Simulation summary

rhombohedral Ti2CuAl4 [R3m] | PET-MAD-S 1.6 (machine-learned potential) | bulk modulus 96 GPa
monoclinic HfZrNb4Mo2B8 [P2/m] | SevenNet-l3i5 (machine-learned potential) | bulk modulus 223 GPa